First-principles data

[r2SCAN] BaZn2Sb2 in #62 (remark: doubtful: the gap is so narrow that the bands may be crossed or inverted): calculated Eg = 0.09 eV